First-principles data

- wurtzite aluminum nitride (space group P6₃mc), Ir_{Al} center, charge -2, spin 1, about C3v symmetry, nucleus: N with 3 Al at 1.84 Å and 1 Ir at 2.03 Å, 2.03 Å from the atom with the most spin: DFT-HSE06 principal ¹⁴N hyperfine value (smallest in size) -2.91 MHz, principal ¹⁴N hyperfine value (middle in size) 3.22 MHz, principal ¹⁴N hyperfine value (largest in size) 3.22 MHz, core-polarization part of the isotropic ¹⁴N hyperfine coupling -2.75 MHz
- β-silicon nitride (space group P6₃/m), Pd_{Si} center, charge 0, spin 1, about C1 symmetry, nucleus: N with 2 Si at 1.72 to 1.73 Å and 1 Pd at 1.98 Å, 1.98 Å from the atom with the most spin: DFT-HSE06 (remark: the ground state is unsure) principal ¹⁴N hyperfine value (smallest in size) 3.23 MHz, principal ¹⁴N hyperfine value (middle in size) 4.51 MHz, principal ¹⁴N hyperfine value (largest in size) 13.8 MHz, core-polarization part of the isotropic ¹⁴N hyperfine coupling -3.44 MHz